First-principles data

With DFT-PBEsol, we obtain for Al$_{2}$InScO$_{6}$ (space group P$\bar{3}$m1) (at a pressure of 3 GPa) a volumetric strain of -1.431 %.